Simulation summary

HSE06 hybrid DFT predicts that the (100) surface of AgInS2 in Pmn21 (10.3 Å film) has an EA of 4.44 eV.
DFT (PBEsol) predicts that Cs₂NiBr₅(100) surface in I4mm, No. 107 (slab thickness = 18.8 Å) has a theoretical bandgap of 0.29 eV.